DFT results

According to DFT (PBEsol), B1 C2 Mg2 [I4/mmm] has a bulk modulus of 108 GPa. At the DFT (r2SCAN) level, Ca4P2O [I4/mmm] shows a bulk modulus of 67 GPa. At the DFT (PBEsol) level, Au1 Si1 Sr1 [P63/mmc] shows a bulk modulus of 69 GPa. According to DFT (PBEsol), Au1 Bi2 K4 Rb1 [R-3m] has a bulk modulus of 15 GPa. According to Stillinger-Weber (force field), Hg3 Te5 Zn2 [R3m] has a bulk modulus of 47 GPa. According to DFT (PBEsol), As1 S1 Sn2 [R-3m] has a bulk modulus of 67 GPa. At the DFT (PBEsol) level, Al1 Ge2 La1 [P-3m1] shows a bulk modulus of 73 GPa. According to DFT (PBEsol), Mo1 Si1 Ta1 [Fmmm] has a bulk modulus of 240 GPa. According to DFT (PBEsol), InSb [P42/mnm] has a bulk modulus of 39 GPa. When InSb (zincblende, F-43m) is measured, the bulk modulus is 47 GPa. At the MACE-MPA-0 (machine-learned potential) level, Ba1 F6 Fe1 Zn1 [P312] shows a bulk modulus of 52 GPa. According to DFT (PBEsol), TaNb6Pd [Pm-3] has a bulk modulus of 193 GPa. At the PET-OMat-S (machine-learned potential) level, Pd1 S2 V1 [R-3m] shows a bulk modulus of 109 GPa. According to DFT (PBEsol), P1 Si1 Tl1 [R3m] has a bulk modulus of 63 GPa. According to DFT (PBEsol), Ga1 Si3 Y4 [Cm] (remark: doubtful: it relaxed to a cell whose proportions differ from the given one's by over 8%) has a bulk modulus of 90 GPa. According to PET-OMat-S (machine-learned potential), Mg5 S1 Se4 [Immm] has a bulk modulus of 63 GPa. At the PET-MAD-S 1.6 (machine-learned potential) level, Ag2MgGeTe4 [I-4] shows a bulk modulus of 42 GPa. According to DFT (PBEsol), Ag1 S4 Sn2 Y1 [P2/m] has a bulk modulus of 70 GPa. At the DFT (PBEsol) level, O4 Si1 Sn1 [Cmmm] shows a bulk modulus of 243 GPa. According to rVV10, H2 Se3 Te1 Y2 [Pm] has a bulk modulus of 26 GPa. At the DFT (PBEsol) level, Ag2 Rh3 Zn1 [P4/mmm] shows a bulk modulus of 185 GPa. According to MACE-MPA-0 (machine-learned potential), Sr2RuAlO6 [Fm-3m] (remark: not the ground state) has a bulk modulus of 157 GPa. At the DFT (PBEsol) level, B1 Ca1 O3 [P1] shows a bulk modulus of 66 GPa. At the DFT (PBEsol) level, Na1 P1 Sr1 [F-43m] shows a bulk modulus of 35 GPa. According to rev-vdW-DF2, Pt3 S1 Se3 Te2 [P3m1] has a bulk modulus of 46 GPa. According to PET-OMAD-S (machine-learned potential), Ag1 Ga1 Sc2 [P4/mmm] has a bulk modulus of 84 GPa. At the PET-OMat-S (machine-learned potential) level, Pt3 V1 Y2 [R-3m] shows a bulk modulus of 145 GPa. According to DFT (PBEsol), Au1 In1 S2 [R-3m] has a bulk modulus of 66 GPa. According to hybrid DFT (HSE06), Ga1 Gd1 O3 [R3c] has a bulk modulus of 149 GPa. According to PET-OMat-S (machine-learned potential), Au1 Hf1 Nb1 Ta1 [I4/mmm] has a bulk modulus of 153 GPa. According to DFT (PBEsol), ZnGa2HfN4 [I-42m] has a bulk modulus of 172 GPa. At the DFT (PBEsol) level, Ag1 Cu2 Mg1 [I4/mmm] shows a bulk modulus of 107 GPa. According to DFT (PBEsol), Ga1 Li2 O4 V1 [I-4] has a bulk modulus of 87 GPa.